Relaxed structures from a DFT study of interstitial Al at the C core of the 90° Shockley partial in SiC (F-43m)

They can include metastable forms and reference structures, such as a clean host or a free molecule. Learned potentials proposed many of the starting structures, and made any amorphous part.

The defect in the dipole's cell (AlC288Si288, charge -1), relaxed in r2SCAN:
577
Lattice="15.0888 -15.1411 0.0158 16.9147 15.1411 -0.0209 0 0 12.3218" pbc="T T T"
C 15.724 -12.927 0.017
Si 17.468 -12.285 0.018
C 12.064 -10.417 0.014
C 17.4 -10.399 0.012
Si 13.842 -9.781 0.015
C 8.439 -7.894 0.017
C 13.819 -7.886 0.011
C 19.13 -7.876 0.006
Si 15.6 -7.258 0.011
Si 10.237 -7.248 0.007
C 15.621 -5.37 0.011
C 20.9 -5.401 0.006
Si 22.671 -4.812 0.017
Si 6.601 -4.699 0.013
Si 12.076 -4.719 0.006
Si 17.402 -4.743 0.01
C 22.682 -2.961 0.01
C 17.473 -2.858 0.016
C 27.864 -2.895 0.025
C 6.528 -2.805 0.01
C 12.171 -2.826 0.006
Si 24.432 -2.335 0.047
Si 2.889 -2.196 0.015
Si 14.003 -2.199 0.01
Si 19.249 -2.233 0.019
C 2.642 -0.307 0.038
C 14.249 -0.316 0.013
C 19.389 -0.341 0.041
C 29.456 -0.331 0.002
Si 0.841 0.321 0.014
Si 16.041 0.319 0.007
Si 6.059 0.364 0.021
C 21.634 2.133 -0.004
C 16.262 2.208 0.004
C 27.289 2.16 0.004
C 11.067 2.353 -0.004
Si 23.539 2.716 0.038
Si 18.07 2.834 -0.001
Si 29.064 2.825 0.001
Si 12.819 2.905 0.003
C 18.149 4.73 0.002
C 23.545 4.654 0.009
C 12.865 4.772 0.005
Si 25.353 5.313 0.007
Si 14.629 5.383 0.002
Si 19.946 5.355 0.005
C 9.343 7.255 -0.008
C 14.639 7.26 0.003
C 19.965 7.255 0.003
Si 11.106 7.873 0.012
Si 16.404 7.891 -0.001
Si 21.756 7.881 0.004
C 11.086 9.739 0.029
C 16.372 9.777 -0.004
C 21.734 9.785 -0.003
Si 12.836 10.38 0.009
Si 18.135 10.41 -0.006
C 18.048 12.298 -0.01
Si 14.497 12.92 -0.001
Si 21.168 0.256 0.068
Si 27.656 0.255 0.064
Si 10.9 0.508 0.142
Si 8.807 0.513 1.171
C 20.037 -10.363 1.534
C 11.127 -7.892 1.55
C 16.489 -7.885 1.55
C 21.78 -7.876 1.539
Si 18.257 -7.251 1.548
Si 23.552 -7.28 1.547
C 18.275 -5.373 1.548
C 23.544 -5.433 1.55
C 7.547 -5.304 1.549
Si 20.049 -4.759 1.548
Si 9.36 -4.666 1.512
C 20.109 -2.879 1.546
C 9.4 -2.735 1.454
Si 11.319 -2.152 1.533
C 22.073 -0.397 1.527
C 26.854 -0.41 1.531
Si 30.243 0.31 1.55
C 3.272 2.231 1.539
C 13.636 2.223 1.545
C 8.447 2.328 1.47
Si 4.99 2.909 1.521
Si 15.415 2.852 1.547
Si 10.198 2.956 1.527
C 26.249 4.648 1.54
C 15.491 4.739 1.543
C 20.837 4.711 1.546
C 10.22 4.806 1.538
Si 6.702 5.41 1.511
Si 11.989 5.394 1.542
Si 17.273 5.368 1.542
C 22.667 7.239 1.543
C 11.991 7.258 1.547
C 17.292 7.26 1.54
Si 13.752 7.884 1.542
Si 19.072 7.892 1.54
C 13.724 9.757 1.543
C 19.047 9.788 1.537
Si 15.474 10.402 1.538
Si 20.826 10.429 1.536
C 15.397 12.283 1.534
Si 17.133 12.932 1.532
C 16.946 14.823 1.535
C 13.077 -12.933 1.558
Si 14.831 -12.294 1.559
C 14.749 -10.404 1.554
Si 11.135 -9.813 1.556
Si 16.512 -9.77 1.552
Si 12.924 -7.257 1.552
Si 7.543 -7.241 1.558
C 12.951 -5.356 1.553
Si 25.286 -4.774 1.585
Si 14.752 -4.732 1.554
C 25.243 -2.889 1.625
C 3.836 -2.814 1.559
C 14.841 -2.84 1.56
Si 21.884 -2.284 1.553
Si 16.647 -2.207 1.56
Si 26.977 -2.214 1.568
Si 5.617 -2.145 1.572
C 5.353 -0.255 1.619
C 11.732 -0.299 1.595
C 16.835 -0.319 1.57
Si 3.5 0.345 1.57
Si 13.47 0.33 1.568
Si 18.628 0.314 1.573
C 24.396 2.072 1.605
C 18.926 2.201 1.551
Si 26.294 2.687 1.556
Si 20.772 2.809 1.551
Si 22.652 5.309 1.557
Si 23.924 0.2 1.694
C 9.079 -0.276 2.894
Si 8.592 -2.105 3.025
Si 21.311 0.26 3.049
Si 27.574 0.271 3.014
Si 7.581 2.956 3.02
C 7.584 4.81 3.046
C 15.734 -12.924 3.099
Si 17.478 -12.283 3.099
C 12.068 -10.413 3.094
C 17.405 -10.398 3.092
Si 13.845 -9.777 3.093
Si 19.156 -9.755 3.085
C 8.441 -7.893 3.095
C 13.825 -7.883 3.09
C 19.134 -7.884 3.086
Si 15.607 -7.253 3.09
Si 20.897 -7.267 3.081
Si 10.233 -7.237 3.086
C 15.635 -5.364 3.09
C 20.9 -5.413 3.084
C 10.248 -5.307 3.074
Si 22.669 -4.838 3.085
Si 12.068 -4.705 3.092
Si 17.42 -4.733 3.09
Si 6.652 -4.643 3.094
C 22.673 -3.019 3.077
C 27.868 -2.896 3.091
C 12.142 -2.806 3.104
C 17.509 -2.848 3.091
C 6.648 -2.673 3.095
Si 2.884 -2.198 3.094
Si 13.994 -2.19 3.103
Si 19.3 -2.222 3.091
C 2.656 -0.306 3.097
C 14.245 -0.305 3.131
C 19.497 -0.334 3.087
C 29.422 -0.323 3.085
Si 0.862 0.324 3.087
Si 16.043 0.328 3.117
Si 10.845 0.351 3.095
C 11.008 2.244 3.062
C 16.263 2.216 3.091
C 21.647 2.151 3.098
C 27.293 2.175 3.081
C 5.828 2.357 3.073
Si 18.068 2.848 3.09
Si 29.061 2.828 3.073
Si 12.782 2.863 3.079
C 12.844 4.744 3.081
C 18.151 4.741 3.084
C 23.55 4.658 3.11
Si 25.356 5.313 3.082
Si 9.346 5.412 3.073
Si 14.617 5.369 3.081
Si 19.951 5.359 3.084
C 14.632 7.249 3.08
C 9.342 7.264 3.078
C 19.976 7.265 3.079
Si 11.107 7.876 3.084
Si 16.4 7.885 3.08
Si 21.772 7.898 3.08
C 11.089 9.738 3.093
C 16.37 9.771 3.076
C 21.765 9.824 3.074
Si 12.837 10.382 3.082
Si 18.133 10.408 3.076
C 18.046 12.296 3.071
Si 14.494 12.929 3.069
Si 24.356 -2.321 3.216
Si 6.023 0.507 3.221
Si 23.541 2.719 3.153
C 23.867 -0.515 3.656
Si 8.108 0.517 4.257
C 22.32 -0.499 4.395
C 26.817 -0.373 4.546
C 13.073 -12.93 4.639
Si 14.832 -12.293 4.639
C 14.749 -10.402 4.634
C 20.037 -10.357 4.634
Si 11.158 -9.78 4.631
Si 16.514 -9.768 4.632
C 11.141 -7.872 4.626
C 16.492 -7.882 4.63
C 21.781 -7.872 4.622
Si 23.551 -7.272 4.634
Si 7.543 -7.239 4.634
Si 12.934 -7.247 4.629
Si 18.261 -7.248 4.626
C 12.963 -5.351 4.627
C 18.284 -5.37 4.628
C 23.549 -5.421 4.636
C 7.547 -5.306 4.633
Si 20.06 -4.758 4.625
Si 9.357 -4.666 4.625
Si 14.765 -4.727 4.63
C 20.132 -2.887 4.624
C 3.821 -2.833 4.627
C 14.864 -2.839 4.631
C 9.391 -2.737 4.622
Si 21.914 -2.322 4.605
Si 26.988 -2.261 4.612
Si 16.677 -2.201 4.633
Si 5.583 -2.145 4.632
C 16.901 -0.315 4.636
Si 18.712 0.316 4.629
Si 30.238 0.315 4.609
C 3.267 2.232 4.629
C 13.62 2.229 4.626
C 18.936 2.208 4.626
C 8.44 2.328 4.554
Si 20.771 2.818 4.624
Si 26.367 2.805 4.627
Si 4.987 2.916 4.625
Si 10.193 2.912 4.601
Si 15.409 2.855 4.626
C 15.487 4.742 4.623
C 20.836 4.721 4.624
C 26.289 4.712 4.621
C 10.216 4.779 4.609
Si 22.649 5.33 4.633
Si 6.704 5.41 4.596
Si 11.983 5.384 4.62
Si 17.271 5.369 4.624
C 11.987 7.251 4.622
C 17.29 7.258 4.62
C 22.665 7.252 4.622
Si 13.752 7.876 4.62
Si 19.071 7.888 4.619
C 13.726 9.746 4.616
C 19.044 9.78 4.614
Si 15.474 10.399 4.615
Si 20.821 10.419 4.614
C 15.397 12.283 4.609
Si 17.136 12.933 4.612
C 16.957 14.827 4.614
Si 25.306 -4.807 4.656
C 25.293 -2.96 4.686
Si 11.274 -2.152 4.657
C 5.18 -0.282 4.687
C 11.541 -0.265 4.702
Si 3.442 0.337 4.655
Si 13.395 0.347 4.657
C 24.58 2.135 4.699
Si 25.049 0.25 4.86
C 7.832 -0.281 5.964
Si 8.317 -2.137 6.097
C 19.613 -0.335 6.117
C 29.41 -0.336 6.141
Si 21.526 0.258 6.052
Si 27.609 0.261 6.082
C 21.694 2.164 6.13
C 5.881 2.261 6.149
Si 7.591 2.943 6.107
C 7.582 4.799 6.131
Si 9.346 5.399 6.149
Si 14.496 12.91 6.143
C 15.733 -12.922 6.181
Si 17.475 -12.279 6.18
C 12.066 -10.411 6.174
C 17.406 -10.391 6.173
Si 13.846 -9.775 6.174
Si 19.156 -9.735 6.167
C 8.444 -7.882 6.177
C 13.825 -7.879 6.171
C 19.141 -7.863 6.167
Si 10.24 -7.241 6.166
Si 15.609 -7.25 6.171
Si 20.909 -7.243 6.163
C 15.638 -5.36 6.171
C 20.928 -5.374 6.168
C 10.265 -5.328 6.153
Si 22.703 -4.776 6.175
Si 6.601 -4.696 6.173
Si 12.079 -4.714 6.165
Si 17.427 -4.728 6.169
C 22.762 -2.904 6.174
C 27.871 -2.917 6.153
C 6.528 -2.804 6.17
C 12.174 -2.822 6.164
C 17.525 -2.842 6.168
Si 2.893 -2.196 6.178
Si 14.007 -2.194 6.167
Si 19.331 -2.214 6.161
C 2.654 -0.307 6.206
C 14.251 -0.31 6.165
Si 0.859 0.325 6.181
Si 16.047 0.327 6.155
Si 6.061 0.364 6.183
C 16.264 2.217 6.164
C 27.293 2.16 6.165
C 11.064 2.354 6.157
Si 18.076 2.843 6.166
Si 23.555 2.759 6.183
Si 29.065 2.832 6.159
Si 12.816 2.909 6.164
C 18.15 4.736 6.164
C 23.554 4.686 6.17
C 12.863 4.775 6.164
Si 25.358 5.329 6.159
Si 14.627 5.385 6.164
Si 19.949 5.358 6.163
C 9.341 7.254 6.158
C 14.638 7.261 6.163
C 19.967 7.256 6.16
Si 11.109 7.86 6.166
Si 16.404 7.89 6.161
Si 21.757 7.885 6.162
C 11.091 9.716 6.179
C 16.373 9.774 6.157
C 21.735 9.788 6.156
Si 12.84 10.359 6.152
Si 18.137 10.408 6.156
C 18.052 12.296 6.153
Si 24.539 -2.314 6.275
Si 10.896 0.51 6.305
C 25.107 -0.498 6.654
Si 8.806 0.513 7.335
C 26.641 -0.499 7.465
C 9.402 -2.732 7.613
C 22.229 -0.388 7.602
C 8.446 2.328 7.633
C 13.077 -12.933 7.713
Si 14.834 -12.292 7.718
C 14.749 -10.402 7.714
C 20.038 -10.36 7.695
Si 11.139 -9.804 7.713
Si 16.515 -9.766 7.713
C 11.131 -7.886 7.71
C 16.494 -7.881 7.711
C 21.778 -7.871 7.701
Si 12.927 -7.254 7.711
Si 23.546 -7.276 7.713
Si 7.546 -7.231 7.718
Si 18.264 -7.243 7.708
C 12.955 -5.353 7.711
C 18.289 -5.364 7.709
C 23.541 -5.425 7.721
C 7.549 -5.297 7.709
Si 9.362 -4.661 7.671
Si 14.757 -4.729 7.709
Si 20.066 -4.736 7.708
C 20.147 -2.858 7.708
C 3.838 -2.815 7.721
C 14.848 -2.838 7.709
Si 26.991 -2.33 7.691
Si 16.661 -2.204 7.7
Si 21.935 -2.233 7.7
Si 5.619 -2.144 7.734
Si 11.321 -2.15 7.691
C 16.867 -0.318 7.676
Si 3.506 0.346 7.735
Si 13.473 0.332 7.722
Si 18.699 0.298 7.666
Si 30.226 0.313 7.674
C 3.275 2.232 7.702
C 13.636 2.225 7.705
C 18.958 2.195 7.696
Si 26.285 2.724 7.697
Si 20.813 2.812 7.703
Si 4.992 2.911 7.683
Si 15.417 2.853 7.706
Si 10.197 2.955 7.689
C 15.491 4.741 7.705
C 20.845 4.722 7.694
C 26.255 4.668 7.696
C 10.22 4.804 7.7
Si 22.657 5.333 7.713
Si 6.702 5.413 7.672
Si 11.989 5.39 7.704
Si 17.274 5.368 7.704
C 11.991 7.251 7.708
C 17.292 7.26 7.702
C 22.669 7.255 7.703
Si 13.752 7.879 7.703
Si 19.074 7.89 7.701
C 13.723 9.753 7.701
C 19.048 9.786 7.699
Si 15.474 10.396 7.696
Si 20.827 10.428 7.697
C 15.394 12.279 7.686
Si 17.131 12.93 7.688
C 16.932 14.822 7.685
Si 25.304 -4.845 7.752
C 25.293 -3.016 7.803
C 5.357 -0.255 7.782
C 11.734 -0.298 7.753
C 24.399 2.127 7.759
Si 23.98 0.25 7.874
C 9.081 -0.275 9.057
Al 21.214 0.299 9.139
Si 27.507 0.254 9.115
Si 19.157 -9.753 9.246
C 19.135 -7.88 9.248
Si 15.601 -7.259 9.249
Si 20.9 -7.258 9.243
Si 10.237 -7.23 9.246
C 15.624 -5.373 9.248
C 10.251 -5.303 9.234
Si 17.405 -4.743 9.245
C 17.48 -2.868 9.241
Si 19.256 -2.227 9.23
Si 8.594 -2.104 9.186
C 19.364 -0.38 9.21
C 29.356 -0.337 9.169
Si 0.852 0.324 9.24
Si 16.062 0.32 9.247
C 11.009 2.242 9.224
C 16.272 2.21 9.242
C 27.265 2.156 9.219
C 5.828 2.357 9.235
Si 18.082 2.833 9.237
Si 29.056 2.816 9.225
Si 12.784 2.861 9.24
Si 7.581 2.956 9.181
C 12.844 4.743 9.244
C 18.157 4.732 9.241
C 7.583 4.81 9.206
Si 25.36 5.336 9.238
Si 9.345 5.41 9.235
Si 14.618 5.368 9.244
Si 19.957 5.356 9.242
C 9.341 7.262 9.24
C 14.63 7.25 9.245
C 19.978 7.264 9.24
Si 16.399 7.884 9.242
Si 21.772 7.901 9.242
C 16.367 9.771 9.238
C 21.766 9.826 9.237
Si 12.838 10.364 9.245
Si 18.132 10.406 9.236
C 18.042 12.295 9.23
Si 14.493 12.915 9.217
C 15.732 -12.925 9.257
Si 17.478 -12.283 9.26
C 12.059 -10.424 9.252
C 17.404 -10.398 9.253
Si 13.84 -9.784 9.252
C 8.446 -7.879 9.255
C 13.82 -7.89 9.25
C 20.904 -5.395 9.252
Si 22.672 -4.798 9.255
Si 12.07 -4.704 9.251
Si 6.653 -4.641 9.256
C 22.688 -2.937 9.27
C 27.869 -2.899 9.251
C 12.144 -2.805 9.26
C 6.649 -2.672 9.257
Si 24.445 -2.347 9.327
Si 2.881 -2.198 9.254
Si 13.996 -2.191 9.254
C 2.649 -0.306 9.254
C 14.256 -0.307 9.275
Si 10.85 0.35 9.255
C 21.695 2.242 9.264
Si 23.536 2.784 9.285
C 23.563 4.701 9.27
Si 11.112 7.855 9.254
C 11.098 9.705 9.269
Si 6.024 0.507 9.383
C 24.401 -0.468 9.518
Si 8.109 0.517 10.419
C 8.44 2.328 10.716
C 13.057 -12.94 10.789
Si 14.823 -12.303 10.796
C 14.741 -10.412 10.794
C 20.035 -10.359 10.795
Si 11.162 -9.78 10.794
Si 16.506 -9.777 10.793
C 11.139 -7.874 10.786
C 16.48 -7.894 10.791
C 21.779 -7.872 10.783
Si 12.931 -7.25 10.79
Si 18.246 -7.264 10.788
Si 23.549 -7.27 10.792
Si 7.543 -7.239 10.797
C 12.957 -5.355 10.787
C 18.251 -5.395 10.789
C 23.545 -5.415 10.797
C 7.547 -5.306 10.796
Si 20.015 -4.791 10.79
Si 25.309 -4.815 10.82
Si 9.358 -4.666 10.787
Si 14.755 -4.734 10.789
C 25.3 -2.963 10.845
C 20.025 -2.939 10.791
C 3.818 -2.834 10.788
C 14.847 -2.846 10.79
C 9.394 -2.737 10.783
Si 21.764 -2.392 10.802
Si 27.012 -2.279 10.805
Si 11.278 -2.154 10.816
Si 16.652 -2.211 10.785
Si 5.582 -2.146 10.793
C 21.64 -0.553 10.836
C 27.008 -0.392 10.769
C 5.177 -0.282 10.847
C 16.856 -0.327 10.795
Si 3.436 0.336 10.813
Si 13.409 0.342 10.813
Si 18.652 0.294 10.766
Si 30.194 0.307 10.752
C 24.585 2.144 10.831
C 3.265 2.231 10.789
C 13.625 2.224 10.785
C 18.936 2.191 10.78
Si 15.415 2.846 10.781
Si 20.775 2.818 10.775
Si 26.379 2.834 10.79
Si 4.986 2.914 10.786
Si 10.194 2.911 10.762
C 15.49 4.736 10.783
C 20.833 4.726 10.794
C 26.29 4.722 10.779
C 10.217 4.777 10.77
Si 22.646 5.332 10.796
Si 6.703 5.409 10.756
Si 11.984 5.381 10.786
Si 17.274 5.363 10.781
C 11.989 7.248 10.794
C 17.291 7.255 10.781
C 22.665 7.254 10.787
Si 13.75 7.879 10.786
Si 19.072 7.885 10.781
C 13.721 9.754 10.787
C 19.043 9.779 10.776
Si 15.471 10.402 10.778
Si 20.82 10.419 10.776
C 15.388 12.29 10.769
Si 17.129 12.933 10.769
C 16.929 14.826 10.753
C 11.551 -0.267 10.86
Si 23.287 -0.291 10.895
Si 25.381 0.332 10.903
C 7.83 -0.282 12.124
Si 19.15 -9.744 12.328
Si 20.897 -7.261 12.325
C 10.262 -5.334 12.315
Si 8.317 -2.138 12.258
C 24.396 -0.456 12.297
C 5.88 2.26 12.31
Si 7.591 2.943 12.267
C 7.583 4.799 12.291
Si 9.347 5.4 12.308
